First-principles data

At the DFT (PBE) level, HfZrO4 (P21/m) (remark: doubtful: it includes the strain energy of another functional's geometry) shows an E_form of -3.48 eV per atom. At the DFT (PBEsol) level, ZnCd6Te7 (Cm) shows an E_form of -0.38 eV per atom. At the PBE+D3(BJ) level, CdCs2Cl2F2 (I4/mmm) shows an E_form of -2.27 eV per atom. At the MACE-MPA-0 (machine-learned potential) level, Li2TaNbO6 (C2) shows an E_form of -2.71 eV per atom. According to SevenNet-0 (machine-learned potential), boron nitride (BN) (P-6m2) (remark: doubtful: it includes the strain energy of another functional's geometry) has an E_form of -1.33 eV per atom. As measured, BN (hexagonal (graphite-like), P63/mmc) has a formation enthalpy of -254 kJ/mol, or -1.32 eV/atom. According to MACE-MPA-0 (machine-learned potential), Cd5MgS3Te3 (Pm) has an E_form of -0.65 eV per atom. At the DFT (PBE) level, TiHf2C3 (P2/m) shows an E_form of -0.98 eV per atom. At the DFT (PBE) level, chalcopyrite-type zinc tin antimonide (remark: doubtful: it includes the strain energy of another functional's geometry) shows an E_form of -0.04 eV per atom. According to DFT (r2SCAN), Cd2EuAs2 (P-3m1) (remark: doubtful: it includes the strain energy of another functional's geometry) has an E_form of -0.79 eV per atom. According to revPBE, SnGeSi10 (Pm) (remark: doubtful: it includes the strain energy of another functional's geometry) has an E_form of 0.06 eV per atom. According to DFT (r2SCAN), Zr2NbCN2 (Cm) (remark: doubtful: it includes the strain energy of another functional's geometry) has an E_form of -1.08 eV per atom. According to DFT (r2SCAN), Ga5In2AlAs8 (Cm) has an E_form of -0.44 eV per atom.